neutral N atom interacting with a neutral As atom in vacuum, most stable electronic state found, E = 0 for the dissociated atoms; scalar-relativistic CCSD(T) (remark: not checked against measurements); energy relative to the separated atoms at R = 0.4 Å 921.1 eV; energy relative to the separated atoms at R = 0.5 Å 477.6 eV; energy relative to the separated atoms at R = 0.6 Å 270.0 eV; energy relative to the separated atoms at R = 0.7 Å 163.0 eV; energy relative to the separated atoms at R = 0.8 Å 100.0 eV; energy relative to the separated atoms at R = 0.9 Å 58.87 eV
an isolated pair of neutral H and Rh atoms, lowest electronic state found, relative to the separate atoms; scalar-relativistic PBE0 (remark: not checked against measurements); energy relative to the separated atoms at R = 0.25 Å 591.6 eV; energy relative to the separated atoms at R = 0.3 Å 406.9 eV; energy relative to the separated atoms at R = 0.35 Å 286.8 eV; energy relative to the separated atoms at R = 0.4 Å 204.3 eV; energy relative to the separated atoms at R = 0.45 Å 146.7 eV; energy relative to the separated atoms at R = 0.5 Å 106.1 eV